KAu₄SnGe [Ima2, orthorhombic]
functional: r2SCAN
remark: doubtful: it includes the strain energy of another functional's geometry
formation energy: -0.15 eV per atom

HfTiSi₄ [Amm2, orthorhombic], point defect Ga_Si (site 3 of 4), with 12.5% gallium
functional: PBE
density of states within about 0.4 eV of the Fermi energy: 0.257 states/eV per atom

CoNiCu₂ [Pmmm, orthorhombic]
functional: PBEsol
lowest optical phonon frequency at Γ (imaginary shown as negative): 119.2 1/cm

K2TaNbO6 [Fm-3m]
functional: PBEsol
longitudinal wave velocity of the polycrystalline aggregate: 7.859 km s⁻¹
isotropic aggregate V_S: 4.595 km s⁻¹
Debye temperature derived from elastic moduli: 650.5 K

HfTaSi₂ [R-3m, rhombohedral]
functional: PBE
density of states within about 0.4 eV of the Fermi energy: 0.470 states/eV per atom

Zr₂IrAuSn₂ [R3m, rhombohedral]
functional: HSE06@PBE
computed E_gap: 1.47 eV

ZrTa2C3 [P-3m1], neutral H interstitial, 24-atom cell
functional: PBEsol
maximum host-atom displacement: 0.071 angstrom

lanthanum yttrium oxide [P2₁/m, monoclinic]
functional: rSCAN
computed minimum vertical band gap: 4.615 eV

(110)-oriented Ti₂RuAl surface [P4/mmm, tetragonal], 4.4 Å thick
functional: PBEsol
density of states within about 0.2 eV of the Fermi energy: 1.448 states/eV per atom

ZrTiCu2 [P4/mmm], (110) surface, 8.9 Å film
functional: PBE
specific surface energy: 1.61 J/m^2

BeCdSn2P4 [I-4], (100) surface, 11.3 Å film
functional: PBE+D3
electron affinity: 3.85 eV

(11-20)-oriented hcp rhodium surface [P6₃/mmc, hexagonal], 5.5 Å thick
functional: LDA
remark: doubtful: it includes the strain energy of another functional's geometry
specific surface energy: 3.09 J/m^2

Zr₃SiO₈ [Cmmm, orthorhombic], point defect Bi_Zr (site 2 of 2), 1 out of 6
functional: PBEsol
energy of substitution: 7.48 eV

yttrium chloride [C2/m, monoclinic], nanosheet, 2 monolayers
functional: PBE+D3(BJ)
computed E_gap: 4.82 eV

MoRuGe2 [P21], (100) surface, 4.9 Å film
functional: PBEsol
remark: doubtful
density of states within about 0.2 eV of the Fermi energy: 0.331 states/eV per atom

TiCoSi4 [Amm2], (010) surface, 3.5 Å film
functional: PBEsol
density of states within about 0.2 eV of the Fermi energy: 0.801 states/eV per atom